compound, space group, system, method, remark, E_surf [J/m2]
CsCuTe3, "C2/c, #15", (110) face, r2SCAN+rVV10, perhaps lowered by a distortion, 0.29